Calculated properties

r2SCAN+rVV10 predicts that Ba2SnS4 [#14] has a shear modulus of 14 GPa and a Young's modulus of 37 GPa.
DFT (r2SCAN) gives Tb6AuSb5 [C2/m] a shear modulus of 31 GPa and a Young's modulus of 80 GPa.